HSE06 hybrid DFT predicts that a neutral Hf-on-Pb antisite (site 1 of 2) in rhombohedral HfO6Pb2Sn (R3, no. 146) (supercell of 30 atoms) has an average outward displacement of the defect's nearest neighbors of -0.497 Å and a largest atomic shift in the host crystal of 1.135 Å.
optB88-vdW predicts that a thin (100)-oriented layer of AsBa2 (approximately 10 Å thick) (remark: doubtful) has a WF of 2.33 eV.
r2SCAN meta-GGA gives a neutral Mg-on-Se antisite (5-fold site) in rhombohedral Ba3La3MgSe8 (R-3m, no. 166) (30-atom supercell, referenced to the pure elements) a formation enthalpy of 5.91 eV.
DFT (PBEsol) predicts that Rb-site Ba in rhombohedral IO3Rb (R3m, no. 160) (14.3% Ba-doped) (remark: doubtful) has a net spin magnetization integrated over the cell of 0.160 μ_B and a highest spin moment of any atom of 0.003 μ_B.
r2SCAN+SOC predicts that a neutral Ti-on-La antisite in tetragonal BaLaO5Ti2 (P4/mmm, no. 123) (36-atom supercell, referenced to the pure elements) (remark: doubtful: it includes the strain energy of another functional's geometry) has a formation enthalpy of 3.44 eV.
HSE06 hybrid DFT predicts that Bi substituting for Te (4-fold site) in Nb3Sb2Te5 (I-43m) (1 in 20) has a substitution energy E_sub of 1.63 eV.
r2SCAN meta-GGA predicts that InAlSe2 (R3m) has an average volume per atom of 23.4 Å3/atom.
DFT (PBEsol) gives Hf8C4N (R-3m) a ΔEf of -0.99 eV atom⁻¹.